At the r2SCAN level, a neutral Ge vacancy in GeSi2O6 [C2] (36-atom cell) shows a net spin moment of the cell of 4 μB.

At the r2SCAN level, bismuth replacing tellurium (BiTe) (next to 3 Cd and 1 Mn) in Cd$_{3}$MnTe$_{4}$ [Pmm2] (on 1 of 16 sublattice sites) shows a net spin moment of the cell of 1 μB and a largest spin moment on one atom of 4.396 μB.

According to PBE, rhenium replacing tungsten (ReW) in WSBr [F-43m] (on 1 of 8 sublattice sites) (remark: doubtful) has a net spin moment of the cell of 0.444 μB and a largest spin moment on one atom of 0.169 μB.

According to PBE+D3(BJ), phosphorus replacing sulfur (PS) (site 3 of 3) in ZrTiS$_{3}$Se [P3m1] (on 1 of 12 sublattice sites) (remark: doubtful) has a net spin moment of the cell of 0.267 μB and a largest spin moment on one atom of 0.029 μB.

At the vdW-DF-C09 level, lead replacing indium (PbIn) (site 2 of 2) in epsilon-InSe [P-6m2] (on 1 of 16 sublattice sites) (remark: doubtful: the moment doesn't fit the electron count, so bands are partly filled on this k-mesh) shows a net spin moment of the cell of 0.763 μB and a largest spin moment on one atom of 0.168 μB.

According to PBE+D3(BJ), arsenic replacing sulfur (AsS) (site 2 of 3) in Ga$_{4}$SeS$_{3}$ [P3m1] (on 1 of 12 sublattice sites) (remark: doubtful) has a net spin moment of the cell of 0.222 μB and a largest spin moment on one atom of 0.033 μB.

At the PBE level, a neutral As vacancy (site 2 of 2) in Cs3As5O9 [P31m] (34-atom cell) shows a net spin moment of the cell of 1.008 μB and a largest spin moment on one atom of 0.453 μB.

At the PBE+D3(BJ) level, a neutral Zn vacancy in MgZn2O3 [P-3m1] (under +3% of biaxial strain in the (0001) plane ({111} on the underlying cubic axes), 24-atom cell) shows a net spin moment of the cell of 2 μB and a largest spin moment on one atom of 0.308 μB.